DFT results

Q: What does r2SCAN give for MgCd₃SeTe₃ (Pmm2) (-1% uniaxial strain parallel to [010])?
A: The static dielectric constant is 9.7.

Task: estimate the r2SCAN result for Zn₂Cd₃SeS₄ (Cm).
Answer: static dielectric constant 9.2